Simulation summary

rVV10 gives γ-H$_4$NBr (P4/nmm) ([100] axis strained uniaxially by +1.5%) a strain energy per atom of 0.165 meV/atom and a uniaxial stress (tension positive) of 0.305 GPa.

PBEsol gives C54 TiSi2 (Fddd) (-1.2% uniaxial strain along [001]) (remark: doubtful) a strain energy per atom of 2.498 meV/atom.

PET-MAD-S 1.6 (machine-learned potential) predicts that NaYIn$_2$Br$_6$ (R3) ([0001], [11$\bar{2}$0] shear strain component = +5.4%) has a strain energy per atom of 2.356 meV/atom and a σ$_{shear}$ of 0.385 GPa.

PBEsol gives rock-salt MgSe ([111] axis strained uniaxially by -1.5%) a strain energy per atom of 1.549 meV/atom and a uniaxial stress (tension positive) of -1.593 GPa.

LDA gives MgZn3S2Se2 (R3m) (+1% uniaxial strain along [0001], other dimensions held) a strain energy per atom of 0.889 meV/atom and a uniaxial stress (tension positive) of 1.345 GPa.

optPBE-vdW predicts that TeS (P1) (-2% biaxial strain in the (001) plane) has a strain energy per atom of 1.741 meV/atom and a mean in-plane stress (negative in compression) of -0.439 GPa.

PET-OMat-S (machine-learned potential) predicts that GaAl$_6$P$_4$As$_3$ (R3m) ((11$\bar{2}$0) biaxial strain, ε = +2%) has a strain energy per atom of 8.321 meV/atom and a mean in-plane stress (negative in compression) of 3.018 GPa.

SCC-DFTB (tight binding) gives hexagonal diamond Si (P6$_3$/mmc) ((11$\bar{2}$0) biaxial strain, ε = -2%) a strain energy per atom of 11.02 meV/atom and a mean in-plane stress (negative in compression) of -4.408 GPa.